DFT results

[HSE06 hybrid DFT] Pd6CoPtNi4 (space group Amm2): computed energy gap = 0.0 eV
[HSE06 hybrid DFT] Cs2NaZnF6 (space group Fm-3m), +0.5% biaxial strain in the (111) plane: computed energy gap = 0.0 eV
[DFT (PBEsol)] MgHgSeTe (space group Pmm2): computed energy gap = 0.4 eV
[DD-r²SCANH] AgAlHBr3 (space group P1): computed energy gap = 6.7 eV